Compound, Space group, System, Functional, Remark, Result
GeSi4, "I41/amd, tetragonal", -, r2SCAN, -, lattice parameter a 3.875 Å; cell length c 27.40 Å
LaCo2Ga5, Immm, "(010) surface, 13.7 Å film", SevenNet-l3i5 (machine-learned potential), -, surface energy σ 1.03 J/m2
Co3Ta(10-10), "P63/mmc, hexagonal", 8.8 Å film, HSEsol, -, calculated energy gap 0.00 eV
BeSe2Zn, "P-4m2, tetragonal", "iodine substitutional on selenium (ISe), 1 in 16", r2SCAN, -, lattice parameter a 3.833 Å; cell length c 5.533 Å; average distance from the dopant site to its 4 nearest neighbors 2.740 Å; lattice volume change on a per-atom basis 2.292 %
Ni2SSe3, "C2/m, monoclinic", "isolated sheet, 1 layer", MS0, doubtful: it includes the strain energy of another functional's geometry, heat of formation -0.29 eV per atom
CaS5Sn2, "Pmmn, orthorhombic", -, evGW0@r2SCAN, -, calculated min. direct gap 2.843 eV
BaPdSi3, I4mm, "(100) surface, 8.7 Å film", HSE06, -, work function φ 3.57 eV
CrAsTe, Pca21, "(100) surface, 6.3 Å film", r2SCAN, -, electron affinity χ 4.76 eV
Cd2PbSeTe2(010), "Cm, monoclinic", 4.5 Å film, HSE06, -, surface energy σ 0.18 J/m2
KNaO2Tl2, "Cm, monoclinic", "zinc substitutional on thallium (ZnTl) (site 1 of 2), 1 in 12", PBEsol, -, substitution energy E_sub 0.27 eV
Al3As2GaSb2(11-20), "P3m1, trigonal", 8.3 Å film, LDA, doubtful: it includes the strain energy of another functional's geometry, surface energy σ 0.64 J/m2
Al3InSb4, "I-42m, tetragonal", "neutral lithium interstitial (Li_i), 32-atom cell, from the pure elements", r2SCAN, -, E_form 0.36 eV